DFT results

Compound	Case	Theory	Remark	Result
H_i in a-InGaZnO4	168-atom sample no. 7, Fermi level at the conduction band minimum, against ½H2	r2SCAN	a learned potential made the glass; the activation energy is too high, to judge by measurements	sum of the lowest formation energy and the long-range migration barrier, charge +1 -0.01 eV
V_O defect in amorphous In-Ga-Zn oxide, In/Ga/Zn = 2/1/1	171-atom sample no. 1, Fermi level at the conduction band minimum, against ½O2	r2SCAN	a learned potential made the glass; not checked against measurements; corrected for the glass's own relaxation	sum of the lowest formation energy and the long-range migration barrier, charge +2 3.24 eV